Task: estimate the LDA result for Lu-doped wurtzite AlN with Lu on 8.33% of cation sites ((0001) film, equibiaxial strain +3%, one SQS realization (Al<sub>44</sub>Lu<sub>4</sub>N<sub>48</sub>), single polarization domain) (remark: not checked against measurements).
Answer: piezoelectric stress coefficient e<sub>33</sub> 2.63 C/m², piezoelectric stress coefficient e<sub>31</sub> -0.59 C/m², piezoelectric stress coefficient e<sub>15</sub> -0.15 C/m² and e<sub>31</sub>,f -1.90 C/m²